First-principles data

At the PET-OMat-S (machine-learned potential) level, orthorhombic Fe2Pt7 (#69) shows an E_form of -0.2 eV per atom.
At the SCAN+rVV10 level, cubic Nb3WCo8Al4 (#221) (remark: doubtful: it includes the strain energy of another functional's geometry) shows an E_form of -0.5 eV per atom.
At the PET-OMat-S (machine-learned potential) level, tetragonal Pt2AgCu3 (#123) shows an E_form of -0.1 eV per atom.
At the MACE-MPA-0 (machine-learned potential) level, FeIr7 (Fm-3m) (remark: not the ground state) shows an E_form of 0.0 eV per atom.
According to r²SCAN, tetragonal PbSnZnTe3 (#107) has an E_form of -0.3 eV per atom.
At the HSE06 level, trigonal CdZn2Te3 (#156) shows an E_form of -0.6 eV per atom.
According to r²SCAN, Y2ScInN4 (Cmmm) has an E_form of -1.5 eV per atom.
At the r²SCAN level, trigonal LaAuZnBi2 (#156) shows an E_form of -0.5 eV per atom.
At the HSE06 level, MgZrGa6 (C2/m) (C2/m order) (remark: doubtful: it includes the strain energy of another functional's geometry) shows an E_form of -0.3 eV per atom.
According to HSE06, tetragonal Ba6InAu (#139) has an E_form of -0.3 eV per atom.
At the r²SCAN level, rhombohedral Pb4Sn3Se7 (#160) shows an E_form of -0.6 eV per atom.
According to PBEsol, cubic Mo2RuNiSi2 (#216) has an E_form of -0.1 eV per atom.
At the PET-OMAD-S (machine-learned potential) level, orthorhombic NaTlAu2I4 (#23) (remark: doubtful: it relaxed to a cell whose proportions differ from the given one's by over 8%) shows an E_form of -0.5 eV per atom.
At the OFR2 level, TaNiCu2 (Pmmn) (remark: doubtful: it includes the strain energy of another functional's geometry) shows an E_form of -0.1 eV per atom.
According to TM, NbCu7 (Fm-3m) has an E_form of 0.2 eV per atom.
According to HSE06+D3(BJ), tetragonal Na2La2BiCl5 (#139) (remark: doubtful: it includes the strain energy of another functional's geometry) has an E_form of -1.8 eV per atom.
According to PBEsol+D3, CdSnBr6 (P-3) (remark: doubtful: it includes the strain energy of another functional's geometry) has an E_form of -1.0 eV per atom.
At the r²SCAN level, ordered cubic perovskite lead indium niobate shows an E_form of -2.0 eV per atom.
At the HSE06 level, tetragonal CoPdSi (#129) (remark: doubtful: it includes the strain energy of another functional's geometry) shows an E_form of -0.4 eV per atom.
According to LAK, orthorhombic SrMg2Ni (#63) (remark: doubtful: it includes the strain energy of another functional's geometry) has an E_form of 0.0 eV per atom.
According to LDA, trigonal Sn2As2Se5 (#164) (remark: doubtful: it includes the strain energy of another functional's geometry) has an E_form of -0.2 eV per atom.
According to RPA@r2SCAN, monoclinic HfTa2Se4 (#12) (remark: doubtful: it includes the strain energy of another functional's geometry) has an E_form of -1.0 eV per atom.
At the r²SCAN level, cubic TiPdCuIn (#216) shows an E_form of -0.4 eV per atom.
According to r²SCAN, monoclinic CsSiH (#11) has an E_form of -0.2 eV per atom.